DFT results

[r²SCAN+rVV10] RbInMo₂O₈ (P3̄, No. 147): magnetic moment = 0.00 μB/atom
[DFT (r2SCAN)] Re₃Ir₄Cu (P6̄m2, No. 187): volume per atom = 14.1 Å³/atom
[PBE0] scheelite LaNbO₄: E_f = -3.30 eV atom⁻¹
[DFT (PBE)] Rb₂Sn₂Te₃ (I2₁3, No. 199): computed Eg = 0.93 eV
[DFT (r2SCAN)] Ba₂PdAl₇ (P4mm, No. 99): width of the hyperbolic energy window = 0.00 eV, chroma C* = 3, color coordinate L* = 81, a* = -1, CIELAB yellow-blue coordinate b* = 3, minimum plasma frequency over polarization directions = 3.16 eV
[DFT (r2SCAN)] Ca₂Pt₃Zn (R3̄m, No. 166): volume per atom = 18.4 Å³/atom
[hybrid DFT (HSE06)] rock-salt LiCl (Fm-3m): computed minimum direct energy gap = 7.78 eV [measured: band gap = 9.5 eV (approximate, exciton absorption not clearly separated, optical absorption)]
[G₀W₀@r²SCAN] K₃VO₄ (I4̄2m, No. 121): computed spin-orbit-corrected G0W0 minimum direct gap = 6.89 eV, computed Eg,dir − Eg (G0W0+SOC) = 0.21 eV
[DFT (r2SCAN)] LaCdTl (P6̄2m, No. 189): magnetic moment = 0.00 μB/atom
[anisotropic Eliashberg theory in PBEsol] Ti₃AlH (Pm3̄m, No. 221): superconducting transition temperature from anisotropic Eliashberg theory = 3.3 K
[DFT (r2SCAN)] KGe₃P₃ (Pmc2₁, No. 26): high-frequency dielectric constant ε∞ = 7.38
[r²SCAN+rVV10] Bi₂MgTe₄ (R3̄m, No. 166): lightest principal electron mass = 0.21 m_e, heaviest principal electron mass = 0.34 m_e, conduction-band density of states effective mass = 0.61 m_e, vertical energy gap from the conduction band edge to the next band up = 0.48 eV, smallest vertical gap to the next band up among states near the conduction band edge = 0.36 eV, hole effective mass in the lightest direction = 0.43 m_e
[DFT (r2SCAN)] CsZnF₃ (P6₃/mmc, No. 194): D_calc = 4.72 g/cm^3, energy relative to the most stable decomposition products = 10 meV/atom, crystal binding energy relative to isolated atoms = 3.73 eV atom⁻¹
[r²SCAN+rVV10] TlI₃ (C2/m, No. 12): lowest zone-center optical phonon frequency = 19 cm-1, highest phonon frequency at Γ with the non-analytical term correction = 158 cm-1
[DFT (PBEsol)] Lu₃ScPb₂Te₂ (R3m, No. 160): ωln = 10.4 meV, λep⟨(ħω)²⟩ = 34 meV²
[r²SCAN+rVV10] NaZnP (P2₁3, No. 198): maximum electromechanical coupling coefficient k_t² = 0.7 %, largest d33 over all crystal orientations = 4.8 pC/N, highest longitudinal piezoelectric stress constant = 0.26 C/m², maximum longitudinal piezoelectric voltage coefficient = 42.5 mV m/N, hydrostatic piezoelectric coefficient dh = 0.0 pC/N, maximum shear piezoelectric coefficient = 8.3 pC/N